Calculated properties

* AsCa<sub>2</sub>NZn (P4/mmm): DFT-r2SCAN formation energy -0.96 eV/atom